First-principles data

compound  system  method  remark  result
polar orthorhombic (Pca21) ZrO2 with Ca on 3.12% of the cation sites and compensating vacancies on 1.56% of the O sites  (001) film at -3% biaxial strain, one quasi-random Zr31CaO63 cell, lowest unconstrained path found for polarization reversal in 32 formula units  DFT-r2SCAN  not checked against measurements; the path passes a structure below both polar states  switching barrier 20.6 meV per formula unit
polar o-Hf0.5Zr0.5O2 co-doped with cation-site Nb (6.25%) and anion-site N (3.12%)  zero stress, one Hf15Zr15Nb2O62N2 SQS supercell, coherent switching, oxygen moving across the cation planes, Pbcm pathway  DFT (LDA)  not checked against measurements  switching barrier 146.6 meV per formula unit; energy of the reversed state relative to the start, with the dopants left in place 5.8 meV per formula unit; spontaneous polarization (half the charge switched along c) 66.6 μC/cm²
polar o-ZrO2 co-doped on the cation sublattice with Y (12.5%) and Ta (12.5%)  zero stress, single Zr24Y4Ta4O64 SQS, lowest-energy unconstrained switching path found, 32 f.u. reversed  DFT-PBEsol  not checked against measurements  switching barrier 20.2 meV per formula unit
polar orthorhombic (Pca21) ZrO2 with Al on 6.25% of the cation sites and compensating vacancies on 1.56% of the O sites  film orientation (001), biaxial strain 0%, one Zr30Al2O63 SQS, switching path: uniform, via Pbcm, oxygen through the cation planes  HSE06 on r2SCAN+rVV10 geometries  not checked against measurements  switching barrier 165.5 meV per formula unit
polar orthorhombic (Pca21) Hf0.5Zr0.5O2 with Ge on 6.25% of the cation sites  (111) film with εxx = εyy = -1% in the film plane, one Hf15Zr15Ge2O64 SQS supercell, homogeneous reversal, former spacer layers carrying the polarization afterwards and former polar layers acting as spacers  DFT (LDA)  not checked against measurements  switching barrier 29.6 meV per formula unit; energy of the reversed state relative to the start, with the dopants left in place -0.1 meV per formula unit; spontaneous polarization (half the charge switched along c) 51.1 μC/cm²
Y-doped wurtzite Al0.75Sc0.25N with Y on 16.7% of cation sites  (0001) film under +3% biaxial strain, one quasirandom Al28Sc12Y8N48 supercell, lowest of the unconstrained polarization-reversal paths found, 48 f.u. reversed  DFT (LDA)  not checked against measurements  switching barrier 27.3 meV per formula unit
o-HfO2 (Pca2₁, polar)  (111) film, biaxial strain ε = 0%, lowest-lying unconstrained +P to −P path found, 32 f.u.  r2SCAN+rVV10  not checked against measurements  switching barrier 62.4 meV per formula unit
polar o-ZrO2 co-doped with cation-site Nb (12.5%) and anion-site N (6.25%)  zero stress, single Zr28Nb4O60N4 SQS, lowest-energy unconstrained switching path found, 32 f.u. reversed  HSE06 on r2SCAN+rVV10 geometries  not checked against measurements  switching barrier 33.6 meV per formula unit
orthorhombic Pca2_1 HfO2 with Y and Gd on 3.12% and 3.12% of the cation sites and compensating V_O on 1.56% of the O sites  zero stress, one Hf30YGdO63 SQS supercell, coherent switching, oxygen moving across the cation planes, Pbcm pathway  HSE06 on r2SCAN+rVV10 geometries  not checked against measurements  switching barrier 189.6 meV per formula unit
polar orthorhombic (Pca21) Hf0.5Zr0.5O2 with Ca on 3.12% of the cation sites and compensating vacancies on 1.56% of the O sites  (111) film at -2% biaxial strain, one quasi-random Zr16Hf15CaO63 cell, uniform polarization reversal through the tetragonal structure  r2SCAN+rVV10  not checked against measurements; the tetragonal structure is distorted  switching barrier 48.9 meV per formula unit; energy of the reversed state relative to the start, with the dopants left in place 24.8 meV per formula unit; spontaneous polarization (half the charge switched along c) 52.0 μC/cm²; spontaneous polarization (normal to the film) 31.0 μC/cm²
polar orthorhombic (Pca21) ZrO2 with Gd on 6.25% of the cation sites and compensating vacancies on 1.56% of the O sites  (001) film with εxx = εyy = -2% in the film plane, one Zr30Gd2O63 SQS supercell, all polar units switched together via the tetragonal phase  DFT-r2SCAN  not checked against measurements  switching barrier 30.4 meV per formula unit; energy of the reversed state relative to the start, with the dopants left in place 19.7 meV per formula unit; spontaneous polarization (half the charge switched along c) 51.4 μC/cm²
Lu-doped wurtzite AlN with Lu on 33.3% of cation sites  (0001) thin film, in-plane biaxial strain +1%, one Al32Lu16N48 quasirandom supercell, homogeneous ferroelectric switching along the path through the planar h-BN-like configuration  DFT-PBEsol  not checked against measurements  switching barrier 220.2 meV per formula unit; energy of the reversed state relative to the start, with the dopants left in place 1.6 meV per formula unit; spontaneous polarization (half the charge switched along c) 101.5 μC/cm²
Lu-doped wurtzite Al0.67Sc0.33N with Lu on 16.7% of cation sites  fully relaxed, one Al24Sc16Lu8N48 SQS, uniform switching through the layered hexagonal (P6_3/mmc) structure  DFT (LDA)  not checked against measurements  switching barrier 30.4 meV per formula unit; energy of the reversed state relative to the start, with the dopants left in place 0.5 meV per formula unit; spontaneous polarization (half the charge switched along c) 80.0 μC/cm²
Sc-doped wurtzite AlN with Sc on 50% of cation sites, filling adjacent (0001) planes one after another  homogeneous ferroelectric switching via the layered hexagonal (h-BN-like) state, Al24Sc24N48 supercell, zero external stress  DFT-PBEsol  not checked against measurements  switching barrier 20.2 meV per formula unit; energy of the reversed state relative to the start, with the dopants left in place 0.0 meV per formula unit
polar o-Hf0.5Zr0.5O2 co-doped on the cation sublattice with Ga (3.12%) and Ta (3.12%)  zero stress, one Hf15Zr15GaTaO64 SQS supercell, coherent switching, oxygen moving across the cation planes, Pbcm pathway  DFT-PBEsol  not checked against measurements  switching barrier 148.2 meV per formula unit; energy of the reversed state relative to the start, with the dopants left in place -0.5 meV per formula unit; spontaneous polarization (half the charge switched along c) 69.4 μC/cm²
polar orthorhombic (Pca21) Hf0.5Zr0.5O2 with Sc on 6.25% of the cation sites and compensating vacancies on 1.56% of the O sites  (111) film with εxx = εyy = +2% in the film plane, one Hf15Zr15Sc2O63 SQS supercell, homogeneous reversal, former spacer layers carrying the polarization afterwards and former polar layers acting as spacers  DFT (LDA)  not checked against measurements  switching barrier 29.9 meV per formula unit; energy of the reversed state relative to the start, with the dopants left in place 6.7 meV per formula unit; spontaneous polarization (half the charge switched along c) 47.3 μC/cm²
B-doped wurtzite GaN with B on 4.17% of cation sites  (0001) thin film, in-plane biaxial strain +1%, one Ga46B2N48 quasirandom supercell, homogeneous ferroelectric switching along the path through the planar h-BN-like configuration  r2SCAN+rVV10  not checked against measurements  switching barrier 496.5 meV per formula unit; energy of the reversed state relative to the start, with the dopants left in place 0.0 meV per formula unit
Hf,C-codoped wurtzite AlN with 4.17% of the cation sites occupied by Hf and 4.17% of the anion sites by C  fully relaxed, one Al46Hf2C2N46 SQS, uniform switching through the layered hexagonal (P6_3/mmc) structure  DFT-r2SCAN  not checked against measurements  switching barrier 213.7 meV per formula unit; energy of the reversed state relative to the start, with the dopants left in place 7.0 meV per formula unit; spontaneous polarization (half the charge switched along c) 129.6 μC/cm²
polar orthorhombic (Pca21) Hf0.5Zr0.5O2 with Gd on 6.25% of the cation sites and compensating vacancies on 1.56% of the O sites  (001) film with εxx = εyy = +1% in the film plane, one Hf15Zr15Gd2O63 SQS supercell, all polar units switched together via the tetragonal phase  HSE06 on r2SCAN+rVV10 geometries  not checked against measurements; the tetragonal structure is no minimum here, so the path may pass by others  switching barrier 52.1 meV per formula unit
wurtzite GaN with Zn on 4.17% of the cation sites and Ti on 4.17% of the cation sites  stress-free, one quasi-random Ga44Zn2Ti2N48 cell, lowest unconstrained path found for polarization reversal in 48 formula units  DFT-PBEsol  not checked against measurements  switching barrier 110.7 meV per formula unit
polar o-ZrO2 co-doped on the cation sublattice with La (6.25%) and Ta (6.25%)  zero stress, single Zr28La2Ta2O64 SQS, lowest-energy unconstrained switching path found, 32 f.u. reversed  DFT (LDA)  not checked against measurements; its saddle is one of uniform reversal  switching barrier 20.4 meV per formula unit
wurtzite GaN with Si on 12.5% of the cation sites and compensating vacancies on 4.17% of the cation sites  stress-free, one quasi-random Ga40Si6N48 cell, uniform polarization reversal through the layered hexagonal structure  DFT (LDA)  not checked against measurements  switching barrier 422.9 meV per formula unit; energy of the reversed state relative to the start, with the dopants left in place 8.5 meV per formula unit; spontaneous polarization (half the charge switched along c) 139.2 μC/cm²
Ga-doped wurtzite Al0.67Sc0.33N with Ga on 16.7% of cation sites  (0001) film under 0% biaxial strain, one quasirandom Al24Sc16Ga8N48 supercell, lowest of the unconstrained polarization-reversal paths found, 48 f.u. reversed  DFT (LDA)  not checked against measurements  switching barrier 70.7 meV per formula unit
polar orthorhombic (Pca21) ZrO2 with Mg on 6.25% of the cation sites and compensating vacancies on 3.12% of the O sites  zero stress, single Zr30Mg2O62 SQS, lowest-energy unconstrained switching path found, 32 f.u. reversed  DFT-PBEsol  not checked against measurements  switching barrier 9.7 meV per formula unit
wurtzite GaN with Sc on 16.7% of the cation sites  (0001) film at +3% biaxial strain, one quasi-random Ga40Sc8N48 cell, uniform polarization reversal through the layered hexagonal structure  DFT-PBEsol  not checked against measurements  switching barrier 281.4 meV per formula unit; energy of the reversed state relative to the start, with the dopants left in place 0.0 meV per formula unit
polar orthorhombic (Pca21) ZrO2 with Ge on 3.12% of the cation sites  fully relaxed at zero stress, one Zr31GeO64 special quasirandom structure, uniform switching path that exchanges the polar and spacer layers  DFT-r2SCAN  not checked against measurements  switching barrier 26.0 meV per formula unit; energy of the reversed state relative to the start, with the dopants left in place 0.0 meV per formula unit; spontaneous polarization (half the charge switched along c) 46.7 μC/cm²
wurtzite Zn0.67Mg0.33O with gallium substituted on 12.5% of cation sites and a compensating cation-vacancy concentration of 6.25% of cation sites  fully relaxed, one Zn23Mg16Ga6O48 SQS, uniform switching through the layered hexagonal (P6_3/mmc) structure  DFT-r2SCAN  not checked against measurements  switching barrier 32.0 meV per formula unit; energy of the reversed state relative to the start, with the dopants left in place 17.0 meV per formula unit
wurtzite GaN with In on 8.33% of the cation sites  stress-free, one quasi-random Ga44In4N48 cell, lowest unconstrained path found for polarization reversal in 48 formula units  DFT-PBEsol  not checked against measurements  switching barrier 111.8 meV per formula unit
polar orthorhombic (Pca21) HfO2 with Ce on 6.25% of the cation sites, with the dopants filling adjacent cation planes in turn, normal to the polar phase's c axis  stress-free, Hf30Ce2O64 cell, lowest unconstrained path found for polarization reversal in 32 formula units  DFT-r2SCAN  not checked against measurements  switching barrier 67.0 meV per formula unit
wurtzite GaN co-doped with Mg (25% of cation sites) and Si (25% of cation sites)  zero stress, single Ga24Mg12Si12N48 SQS, lowest-energy unconstrained switching path found, 48 f.u. reversed  HSE06 on r2SCAN+rVV10 geometries  not checked against measurements  switching barrier 104.1 meV per formula unit
polar orthorhombic (Pca21) Hf0.5Zr0.5O2 with Ga on 6.25% of the cation sites and compensating vacancies on 1.56% of the O sites  film orientation (001), biaxial strain -2%, one Hf15Zr15Ga2O63 SQS, switching path: uniform, via Pbcm, oxygen through the cation planes  HSE06 on r2SCAN+rVV10 geometries  not checked against measurements  switching barrier 146.0 meV per formula unit
Lu-doped wurtzite AlN with Lu on 16.7% of cation sites  (0001) thin film, in-plane biaxial strain 0%, one Al40Lu8N48 quasirandom supercell, homogeneous ferroelectric switching along the path through the planar h-BN-like configuration  DFT-r2SCAN  not checked against measurements  switching barrier 386.7 meV per formula unit; energy of the reversed state relative to the start, with the dopants left in place 2.9 meV per formula unit; spontaneous polarization (half the charge switched along c) 121.8 μC/cm²